Calculated properties

Within r²SCAN+U, MnLiF4 (P2_1/c) is found to have a mass density of 3.50 g/cm³ and a ΔE vs. competing phases of -35 meV per atom.

Mg2Ni6BH (P4/mmm) was studied in r2SCAN, where its mass density equals 6.58 g/cm³, its E_coh per atom equals 4.19 eV atom⁻¹ and its density of states at the Fermi level equals 0.103 per eV per atom.

Within r2SCAN, Si2O3Br2 (I2_13) is found to have a mass density of 2.76 g/cm³, a ΔE vs. competing phases of 46 meV per atom and an E_coh per atom of 5.16 eV atom⁻¹.

Within r2SCAN, BeB3O5F (P2_1) is found to have a mass density of 2.93 g/cm³ and an E_coh per atom of 6.47 eV atom⁻¹.

Within r²SCAN+rVV10, KOH·2H2O (P4/nmm) is found to have a mass density of 1.98 g/cm³ and an E_coh per atom of 3.60 eV atom⁻¹.

SrAgSb (P63/mmc) was studied in PBE, where its mass density equals 6.04 g/cm³, its E_coh per atom equals 3.04 eV atom⁻¹ and its density of states at the Fermi level equals 0.01 per eV per atom.

MoFe2Na2O5 (C2/m) was studied in r²SCAN+U, where its mass density equals 5.16 g/cm³ and its ΔE vs. competing phases equals 84 meV per atom.

Within r2SCAN, CrNiLi2O4 (Imma) is found to have a mass density of 4.60 g/cm³, a ΔE vs. competing phases of 8 meV per atom, an E_coh per atom of 4.83 eV atom⁻¹ and a density of states at the Fermi level of 0.31 per eV per atom.

Within r2SCAN, NaNi2As2 (I4/mmm) is found to have a mass density of 6.00 g/cm³, an E_coh per atom of 3.62 eV atom⁻¹ and a density of states at the Fermi level of 0.55 per eV per atom.

Zn(OH)2·H2O (P2_1) was studied in r²SCAN+rVV10, where its mass density equals 3.32 g/cm³, its ΔE vs. competing phases equals 28 meV per atom and its E_coh per atom equals 3.64 eV atom⁻¹.

TiUO5 (C2/c) was studied in r2SCAN, where its mass density equals 6.68 g/cm³, its ΔE vs. competing phases equals -14 meV per atom and its E_coh per atom equals 6.77 eV atom⁻¹.

Within r2SCAN, V2ZrLi2O5 (P-1) is found to have a mass density of 4.94 g/cm³, a ΔE vs. competing phases of 42 meV per atom and an E_coh per atom of 5.92 eV atom⁻¹.